First-principles data

Within HSE06 on r2SCAN geometries, an H atom (neighbours Ga at 1.63 Å (which has 3 O), Zn at 1.74 Å (3 O); nearest O at 2.71 and 2.77 Å) at an O vacancy holding one H (charge 0; as H on metal; the missing O was bonded to 2 Ga and 1 Zn; nearest metals Zn at 1.7 Å, Ga at 1.7 Å, Ga at 2.7 Å, Ga at 3.6 Å and In at 3.8 Å) in reduced-density amorphous InGaZnO$_{4}$ (ρ = 4.75 g cm⁻³) (remark: not checked against measurements; a learned potential made the glass; it may ionize in a larger cell; this form is never the stable one in HSE06) is found to have an isotropic ¹H hyperfine coupling of 7.5 MHz, a principal ¹H hyperfine value (smallest in size) of 6.5 MHz, a principal ¹H hyperfine value (middle in size) of 6.9 MHz and a principal ¹H hyperfine value (largest in size) of 9.1 MHz.